Computed values

HfZrO4 in Cmmm, Cu on Hf's site
functional: DD-RSH-CAM
remark: this charge state isn't settled
nearest-neighbour Cu–O distance, charge state -3: 2.19 Å
displacement of Cu from the lattice site in charge state -3: 0.07 Å